DFT results

TiCdBi2O6 (R3); HSE06; calculated min. direct gap 4.03 eV; calculated band gap including spin-orbit coupling 3.41 eV